Computed values

At the PBEsol level, an Ir_Sr center (10-fold site) in palmierite-type Sr3V2O8 (1 in 6) shows a substitutional energy of 10.85 eV. According to PBEsol, the (100) surface of LiAuS2 in C2/m (13.4 Å film) has a specific surface energy of 0.24 J/m2. According to PBEsol, Nb substituting for Ta in ZrTiTa2Si8 in C2 (1 in 6) has a density of states within about 0.4 eV of the Fermi energy of 0.419 states/eV per atom. According to PBEsol, a Nb_In center in 3R-CuInO2 (25% Nb) (remark: doubtful: the moment doesn't fit the electron count, so bands are partly filled on this k-mesh) has a calculated largest energy gap near the Fermi level of 0.665 eV and a calculated ε(lowest unoccupied) − ε(highest occupied) of 0.000 eV. According to GW (G0W0@PBE), the (001) surface of Sr2CdO3 in Immm (10.4 Å film) has a calculated lowest direct bandgap of 2.233 eV. At the HSE12 level, Ti6VSb2 in P-62m shows a density of states within about 0.4 eV of the Fermi energy of 0.596 states/eV per atom. According to PET-OMat-S (machine-learned potential), Zr2N2Se(10-11) surface in P63/mmc (6.1 Å film) has a specific surface energy of 1.38 J/m2. At the MEAM (force field) level, FeCo2Ni(110) surface in P4mm (7.0 Å film) shows a specific surface energy of 2.08 J/m2. According to r2SCAN, MgSc2Au2(100) surface in P4/mbm (15.3 Å film) has a vacuum work function of 3.48 eV. According to r2SCAN+SOC, the (100) surface of SrTe2 in I4/mcm (3.5 Å film) (remark: doubtful: it includes the strain energy of another functional's geometry) has a specific surface energy of 0.49 J/m2. According to MACE-MPA-0+D3(BJ) (machine-learned potential), Mg2VI6 in C2/m has a bulk modulus K of 14 GPa. According to r2SCAN, ordered Hf0.25Ti0.75MoN in I4mm has a V/N of 12.2 A^3/atom. According to r2SCAN, TaSn2(100) surface in Fddd (5.6 Å film) has a vacuum work function of 4.58 eV. At the LDA level, Ti2CrRh(110) surface in P4/mmm (6.4 Å film) (remark: doubtful) shows a specific surface energy of 2.83 J/m2. At the MEAM (force field) level, Mn3Fe2Co2 in R-3m shows a V/N of 11.8 A^3/atom. According to r2SCAN, a Bi_Cu center in Pt7Cu in Fm-3m (1 in 4) (remark: doubtful) has a substitutional energy of 0.50 eV.